Task: estimate the r2SCAN+U result for Li4Ni3Sn3Nb2O16 (space group No. 8).
Answer: heat of formation -2.14 eV atom⁻¹

Q: What does DFT (r2SCAN) give for ruthenium tungsten silicide (Ru2WSi) (space group No. 123)?
A: The V/N is 13.5 Å³ per atom.

Task: estimate the r2SCAN, averaged at 300 K, over all directions result for magnesium cadmium oxide (MgCdO2) (space group No. 156).
Answer: average effective mass of holes 2.46 m_e

Task: estimate the RPBE result for the (001) surface of titanium oxide (Ti4O5) (space group No. 87).
Answer: Ead of H using RPBE -0.103 eV

Q: What does G0W0 with the Bethe-Salpeter equation (from r2SCAN) give for strontium cerium oxide (SrCeO3) (space group No. 148)?
A: The computed optical band gap (G0W0-BSE) is 3.97 eV, the lowest G₀W₀-BSE excitation energy at Q = 0 is 4.00 eV and the computed binding energy of the exciton associated with the optical gap is 1.20 eV.

Task: estimate the r2SCAN+rVV10 result for silver bismuth sulfide (Ag3Bi8S13) (space group No. 12).
Answer: magnetic moment 0.00 Bohr magnetons per atom

Q: What does DFT (r2SCAN) give for NbMn3Pd12 (space group P4/mmm) (remark: the magnetic order is undecided)?
A: The magnetic moment is 0.89 Bohr magnetons per atom.

Q: What does r2SCAN+rVV10 give for the hexagonal Na2CO3(10-11) surface (remark: may be polar)?
A: The surface energy per unit area is 0.78 J/m².

Q: What does DFT (r2SCAN) give for the (14-50) surface of W6Mo (space group R-3)?
A: The E_vac − EF is 4.78 eV.

Task: estimate the DFT (r2SCAN) result for silver silicide (Ag4Si) (space group No. 87).
Answer: magnetic moment 0.00 Bohr magnetons per atom

Task: estimate the r2SCAN+rVV10 result for Sr2CuN2 (space group I4/mmm).
Answer: heat of formation -0.62 eV atom⁻¹

Task: estimate the hybrid DFT (HSE06) result for potassium niobium oxide (KNbO3) (space group No. 38).
Answer: computed minimum direct band gap 4.26 eV

Task: estimate the r2SCAN+rVV10 result for ZnSnBiAs (space group Cc).
Answer: heat of formation -0.07 eV atom⁻¹

Q: What does DFT (r2SCAN) give for the (001) surface of hafnium nitride (Hf8N5) (space group No. 115)?
A: The surface energy per unit area is 1.73 J/m².

Q: What does r2SCAN+rVV10 give for the B2 YMg(110) surface?
A: The surface energy per unit area is 1.16 J/m².

Task: estimate the the Bethe-Salpeter equation (on r2SCAN's bands) result for K4SiSe4 (space group P42/nmc) (gap: HSE06).
Answer: Eb^BSE (lowest singlet exciton) 0.836 eV, energy of the first bright exciton relative to the lowest singlet exciton 586 meV, energy spacing from the lowest singlet exciton (S1) to the first nondark one 140 meV, first bright exciton's total oscillator strength 0.08 per nm³, oscillator strength f of the lowest-energy bright exciton, maximized over light polarization 0.1 per nm³ and singlet–triplet energy gap ΔEST 270.5 meV